First-principles data

r2SCAN+rVV10 predicts that SrLuAgTe3 in #63 has a shear modulus of 17 GPa and a Young's modulus of 46 GPa.
r2SCAN+rVV10 gives Y2Ti3Mo5O24 in #1 a shear modulus of 40.1 GPa and a Young's modulus of 99 GPa.